* GaAl$_{6}$N$_{7}$ (space group R3m): PBEsol average volume per atom 10.6 Å^3/atom
* VMo2Si6 (space group Fmmm): SevenNet-l3i5 (machine-learned potential) heat of formation -0.48 eV atom⁻¹